Simulation summary

Crystal & Symmetry & Theory & Result \\
\hline
CdPdF6 & R-3 & r2SCAN & C$_{15}$ 10.0 GPa \\
Al(SO$_{4}$)(OH) & #15 & r2SCAN & C$_{11}$ 228 GPa; C$_{12}$ 53.7 GPa; C$_{13}$ 80.1 GPa; C$_{22}$ 112 GPa; C$_{23}$ 28.9 GPa; C$_{33}$ 216 GPa \\
Ca2AlMoO5 & Cc & r2SCAN+U & C$_{11}$ 221 GPa; C$_{12}$ 89.4 GPa; C$_{13}$ 83.8 GPa; C$_{22}$ 200 GPa; C$_{23}$ 126 GPa; C$_{33}$ 184 GPa \\
Ba5Pb3 & I4/mcm & r2SCAN & C$_{11}$ 42.6 GPa; C$_{12}$ 13.2 GPa; C$_{13}$ 13.7 GPa; C$_{33}$ 27.1 GPa; C$_{44}$ 14.1 GPa; C$_{66}$ 17.8 GPa \\